| formula | space group | functional | remark | mixing energy relative to Al3P2As and Al3P2Sb in the Imm2 structure [meV/atom] |
|---|---|---|---|---|
| monoclinic Al6P4SbAs | Cm | r2SCAN meta-GGA | doubtful: it includes the strain energy of another functional's geometry | 6.427 |